DFT results

hexagonal Ni6CuGe [#187], under uniaxial strain of +3% in the [1-100] direction; DFT-PBEsol; volume: 10.9 Å³ per atom
tetragonal Re3FeCo4 [#139]; DFT-r2SCAN (remark: doubtful); volume: 12.0 Å³ per atom